Computed values

When neutral antisite N on the C sublattice in Hf2Nb4CN5 (P3m1) (48-atom supercell, elemental reference states) is calculated with HSE06 (remark: doubtful: it includes the strain energy of another functional's geometry), the energy of formation is -1.55 eV.

When Mn5FeCo4 (P4/mmm) is calculated with PBEsol, the single-crystal elastic constant C13 is 182.0 GPa, the single-crystal elastic constant C33 is 320.4 GPa, the single-crystal elastic constant C44 is 153.9 GPa, the largest single-site spin moment (m_max) is 2.730 μ_B, the Poisson's ratio (Hill) is 0.289 and the speed of sound (longitudinal, polycrystalline) is 6.646 km s⁻¹.